{"compound": "CeGd3O4", "space_group": "Amm2, no. 38", "method": "PBE", "longest distance from Ce to its first shell of neighbours [Å]": 2.335}